MgLaNi2Ga2 [P-3m1], (11-20) surface, 4.2 Å film / DFT (PBEsol) / surface energy: 1.24 J/m^2
Pb5CdS6(10-10) surface [P-3m1, #164], film thickness 3.6 Å / r2SCAN meta-GGA / surface energy: 0.45 J/m^2
BaTeI [Immm], (010) surface, 16.2 Å film / PBEsol+D3(BJ) (remark: doubtful: it includes the strain energy of another functional's geometry) / surface energy: 0.30 J/m^2
ZnSe [Pmmn], (010) surface, 12.3 Å film / DFT-LDA (remark: doubtful: it includes the strain energy of another functional's geometry) / surface energy: 0.30 J/m^2 [experiment: ZnSe (F-43m): surface energy 0.6 J/m² ((110) face, fracture energy, fracture experiments)]
TlNiO3 [Pnma], (001) surface, 5.2 Å film / HISS (remark: doubtful: it includes the strain energy of another functional's geometry) / surface energy: 0.89 J/m^2
Ti8Nb(001) surface [I4/mmm, #139], film thickness 8.0 Å / PET-MAD-S 1.6 (machine-learned potential) / surface energy: 1.76 J/m^2
Rb2PdO2(010) surface [Immm, #71], film thickness 12.3 Å / SevenNet-0 (machine-learned potential) / surface energy: 0.53 J/m^2
AgF2(100) surface [I4/mcm, #140], film thickness 8.3 Å / r2SCAN meta-GGA / surface energy: 0.29 J/m^2
CoAl3(0001) surface [P6_3/mmc, #194], film thickness 11.2 Å / r²SCAN+rVV10 / surface energy: 1.90 J/m^2
Mg2In7(0001) surface [P-31m, #162], film thickness 14.6 Å / r2SCAN meta-GGA / surface energy: 0.53 J/m^2
LaO2(010) surface [C2/m, #12], film thickness 6.1 Å / HSE06 hybrid DFT / surface energy: 1.01 J/m^2
AuPb3(101) surface [I-42m, #121], film thickness 8.0 Å / HSE06 hybrid DFT (remark: doubtful: it includes the strain energy of another functional's geometry) / surface energy: 0.39 J/m^2
Ta6Nb [C2/m], (100) surface, 15.4 Å film / r2SCAN meta-GGA / surface energy: 2.74 J/m^2
NiSn2(010) surface [Pnma, #62], film thickness 4.0 Å / r2SCAN meta-GGA / surface energy: 0.85 J/m^2
WMoSiGe3(010) surface [Cm, #8], film thickness 8.2 Å / HSE06 hybrid DFT (remark: doubtful: it includes the strain energy of another functional's geometry) / surface energy: 2.45 J/m^2
LiLa2ReO6 [P21/c], (010) surface, 5.7 Å film / r²SCAN+rVV10 (remark: doubtful: it includes the strain energy of another functional's geometry) / surface energy: 1.40 J/m^2
ScPd2Cu(100) surface [I4/mmm, #139], film thickness 4.0 Å / DFT (PBEsol) / surface energy: 1.79 J/m^2
CaMgS2(001) surface [Cmcm, #63], film thickness 13.7 Å / PET-OMat-S (machine-learned potential) / surface energy: 0.28 J/m^2
Na2Li2NpO5 [Cm], (010) surface, 4.5 Å film / CHGNet 0.3.0 (machine-learned potential) / surface energy: 0.34 J/m^2
Zn2Cr3O8(100) surface [C2/m, #12], film thickness 14.2 Å / r2SCAN meta-GGA / surface energy: 0.58 J/m^2
Pd4Au3 [Immm], (010) surface, 7.9 Å film / EAM (force field) / surface energy: 1.37 J/m^2
HfV6Ge6(10-11) surface [P6/mmm, #191], film thickness 3.9 Å / r²SCAN+SOC (remark: doubtful: it includes the strain energy of another functional's geometry) / surface energy: 1.73 J/m^2
Pd8ZnIn2(110) surface [C2/m, #12], film thickness 7.8 Å / r²SCAN+SOC (remark: doubtful: it includes the strain energy of another functional's geometry) / surface energy: 1.56 J/m^2
NiSi2(311) surface [Fm-3m, #225], film thickness 19.5 Å / HSE06 hybrid DFT (remark: doubtful: it includes the strain energy of another functional's geometry) / surface energy: 1.32 J/m^2